Computed values

HfO2 (space group Pca21), Ti on Hf's site next to Zr on Hf's site, charge -2, spin 1, about C1 symmetry, nucleus: O with 3 Hf at 2.11 to 2.17 Å and 1 Ti at 2.19 Å, 2.19 Å from the atom with the most spin by HSE (remark: the electron may be partly the host's own) => p-orbital spin population in the atom's PAW sphere 0.002 electrons
zincite (ZnO), lithium-sodium pair (Li_Zn–Na_Zn), charge -1, spin 1/2, about C1 symmetry, nucleus: O with 2 Zn at 1.99 to 2.01 Å, 1 Li at 2.04 Å and 1 Na at 2.28 Å, with the most spin by HSE => p-orbital spin population in the atom's PAW sphere 0.673 electrons
monoclinic ZrO2 (space group P21/c), C on O's site next to Si on Zr's site, charge +1, spin 1/2, on the O site with 4 Zr at a mean 2.21 Å, about C1 symmetry, nucleus: O with 1 Si at 1.65 Å and 2 Zr at 2.13 to 2.20 Å, 2.68 Å from the atom with the most spin by HSE (remark: this charge is never the stable one) => p-orbital spin population in the atom's PAW sphere 0.006 electrons
HfSiO₄ (space group I4₁/amd), yttrium-yttrium pair (Y_Hf–Y_Hf), charge 0, spin 1, about C2h symmetry, nucleus: O with 1 Si at 1.68 Å and 2 Y at 2.35 to 2.45 Å, with the most spin, mean of 2 alike by HSE => p-orbital spin population in the atom's PAW sphere 0.625 electrons
wurtzite AlN, beryllium-beryllium pair (Be_Al–Be_Al), charge -1, spin 1/2, about Cs symmetry, nucleus: N with 4 Al at 1.88 to 1.91 Å, 2.89 Å from the atom with the most spin, mean of 2 alike by HSE => p-orbital spin population in the atom's PAW sphere 0.023 electrons
alpha-Al₂O₃ (space group R3̄c), gallium-copper pair (Ga_Al–Cuᵢ), charge +3, spin 1, about C1 symmetry, nucleus: O with 1 Cu at 1.90 Å, 3 Al at 1.90 to 2.11 Å and 1 Ga at 2.20 Å, 1.9 Å from the atom with the most spin by HSE => p-orbital spin population in the atom's PAW sphere 0.144 electrons
argutite (GeO₂), silicon-vacancy pair (Si_Ge–V_Ge), charge -3, spin 1/2, about C1 symmetry, nucleus: O with 1 Si at 1.80 Å and 2 Ge at 1.90 to 1.96 Å, 2.32 Å from the atom with the most spin by HSE => p-orbital spin population in the atom's PAW sphere 0.102 electrons
α-quartz SiO2 (space group P3221), Al on Si's site next to Sn on Si's site, charge 0, spin 1/2, about C1 symmetry, nucleus: O with 1 Si at 1.61 Å and 1 Al at 1.71 Å, 2.52 Å from the atom with the most spin by HSE (remark: HSE06, which gave the structure, may spread the hole too far) => p-orbital spin population in the atom's PAW sphere 0.156 electrons
cubic Y₂O₃, calcium-calcium pair (Ca_Y–Ca_Y), charge -1, spin 1/2, on the Y site with 6 O at a mean 2.28 Å and the Y site with 6 O at a mean 2.28 Å, about C1 symmetry, nucleus: O with 2 Y at 2.29 to 2.32 Å and 2 Ca at 2.49 to 2.63 Å, with the most spin by HSE (remark: this charge is never the stable one) => p-orbital spin population in the atom's PAW sphere 0.663 electrons
wurtzite GaN, beryllium-vacancy pair (Be_Ga–V_Ga), charge -1, spin 3/2, about C1 symmetry, nucleus: N with 3 Ga at 1.92 to 1.93 Å, 3.62 Å from the atom with the most spin, mean of 2 alike by HSE => p-orbital spin population in the atom's PAW sphere 0.525 electrons
beta-Si₃N₄, carbon-germanium pair (C_Si–Ge_Si), charge -1, spin 1/2, about C1 symmetry, nucleus: N with 1 C at 1.44 Å and 2 Si at 1.75 to 1.76 Å, 1.44 Å from the atom with the most spin by HSE => p-orbital spin population in the atom's PAW sphere 0.016 electrons
ordered Hf₀.₅Zr₀.₅O₂ (space group Pc), sulfur substitutional on oxygen, polar orthorhombic phase, Hf and Zr in alternate (001) planes, charge +1, spin 1/2, on the O site with 2 Hf and 1 Zr at a mean 2.11 Å, about C1 symmetry, nucleus: O with 2 Hf at 2.05 to 2.26 Å and 1 Zr at 2.17 Å, 2.74 Å from the atom with the most spin by HSE (remark: this charge is never the stable one) => p-orbital spin population in the atom's PAW sphere 0.092 electrons
tetragonal SrTiO3 (space group I4/mcm), Cr on Ti's site, charge -1, spin 3/2, about C1 symmetry, nucleus: O with 1 Ti at 1.87 Å, 1 Cr at 1.98 Å and 3 Sr at 2.67 to 2.76 Å, 1.98 Å from the atom with the most spin, mean of 3 alike by HSE (remark: some of the distortion may be the host's own; its structure isn't quite that of the measured centre) => p-orbital spin population in the atom's PAW sphere -0.003 electrons
hexagonal La₂O₃, nitrogen-nitrogen pair (N_O–N_O), charge +3, spin 1/2, on the O site with 4 La at a mean 2.39 Å and the O site with 4 La at a mean 2.39 Å, about Ci symmetry, nucleus: N with 1 N at 1.18 Å and 4 La at 2.58 to 2.99 Å, part of the defect and with the most spin, mean of 2 alike by HSE => p-orbital spin population in the atom's PAW sphere 0.253 electrons
MgO (space group Fm3̄m), sodium substitutional on magnesium, charge 0, spin 1/2, about Cs symmetry, nucleus: O with 5 Mg at 2.13 to 2.17 Å and 1 Na at 2.23 Å, with the most spin by HSE (remark: HSE06, which gave the structure, may spread the hole too far; its structure isn't quite that of the measured centre) => p-orbital spin population in the atom's PAW sphere 0.461 electrons
c-BN, magnesium-hydrogen pair (Mg_B–Hᵢ), charge +1, spin 1/2, about Cs symmetry, nucleus: N with 3 B at 1.50 to 1.52 Å and 1 Mg at 1.83 Å, 2.99 Å from the atom with the most spin, mean of 2 alike by HSE (remark: probably depends on the cell's size) => p-orbital spin population in the atom's PAW sphere 0.039 electrons